First-principles data

Formula	Case	Theory	Remark	Thermochemical reaction threshold ΔE(0 K) [eV]
gas-phase dissociative electron attachment e⁻ + BMe2(Me-amd) → BMe(Me-amd)⁻ + CH3	Me-amd: N,N'-dimethylacetamidinato	r2SCAN-D4//ωB97X-D3(BJ)	not checked against measurements	3.15
the gas-phase dissociative electron attachment e⁻ + SnCl4(PH3) → SnCl4⁻ + PH3	-	CCSD(T)//ωB97X-D3(BJ)	not checked against measurements	-2.30
gas-phase ion-pair formation e⁻ + InMe(NMe2) → InMe⁻ + NMe2⁺ (rearranged) + e⁻	-	PBE0-D3(BJ)//ωB97X-D3(BJ)	not checked against measurements	6.69
gas-phase dissociative ionization e⁻ + MnCp(CO)2(CNMe) → Mn(CO)2(CNMe)⁺ + Cp + 2 e⁻	CNMe: methyl isocyanide	r2SCAN-D4//ωB97X-D3(BJ)	the double hybrid and the other functionals disagree	10.85